Crystal; System; Functional; Remark; Result
SiCH3* on Si-terminated HfSi(210) (cell axes b < c < a); -; optB88-vdW//rev-vdW-DF2; the same calculation in rev-vdW-DF2 missed its lab check; E_form (ref. CH4(g), SiH4(g), H2(g)) 0.35 eV
HfCp2NCl adsorbed on Hf/N-terminated HfN(100); -; RPBE//rev-vdW-DF2; the same calculation in rev-vdW-DF2 missed its lab check; formation energy relative to Hf(s), CH4(g), HCl(g), NH3(g) and H2(g) 8.61 eV
SiH2Cl_ad on the NiSi(111) facet terminated by both Ni and Si and already bearing CO at a surface density of 8.6 nm⁻²; slab area 1.16 × 10⁻¹⁴ cm² per cell; rev-vdW-DF2; "this method missed its lab check on clean surfaces; the layer rearranges into a higher form than its reference, and a lower one may exist"; "E_form (ref. SiH4(g), HCl(g), H2(g)) -1.08 eV; ΔE_ads relative to the clean surface (positive = weaker adsorption) 0.68 eV"
O_i near the a-HfO2/a-In2O3 interface; 2.9 Å into the amorphous In2O3 from interface 2, bonded to 1 Hf + 2 In at charge +1, bonded to 4 In at charge -2, Fermi level at the VBM of amorphous In2O3, against O2 molecules; HSE06; "one site in one model; the defect moves or rebonds away from this site; not checked against measurements"; E^f (q = 0) 0.61 eV
MeCp adsorbed on Ir(100); -; rev-vdW-DF2; this method missed its lab check; energy of formation from CH4(g) and H2(g) 3.30 eV
adsorbed AlCl2 on CoAl(110) (mixed Al/Co termination, P precoverage 5.5 nm⁻²); slab area 0.91 × 10⁻¹⁴ cm² per cell; rev-vdW-DF2; "this method missed its lab check on clean surfaces; the program warned about an electronic state"; "formation energy with Al(s), HCl(g) and H2(g) as reference states -3.86 eV; ΔE_ads relative to the clean surface (positive = weaker adsorption) -0.04 eV"
V_Mo near the a-SiO2/1L-MoS2 interface; 3.1 Å into the monolayer MoS2 from interface 1, at a site bonded to 6 S, Fermi level at the VBM of monolayer MoS2, against bcc Mo; HISS; "one site in one model; includes a wider rearrangement of the stack; the carrier is trapped on other atoms nearby; a broken-symmetry spin state; a hybrid's energy for a metal is a doubtful reference; not checked against measurements"; "E^f (q = -1) 8.92 eV; E^f (q = -2) 10.39 eV"
interstitial H atom near the interface of a Si3N4 layer on Si(111); 0.3 Å into the Si from interface 1, bonded to 1 N at charge +1, bonded to 1 Si at charge -1, Fermi level at the VBM of Si, against H2 molecules; HISS; "one site in one model; its depth differs with its charge; not checked against measurements"; E^f (q = +1) -0.85 eV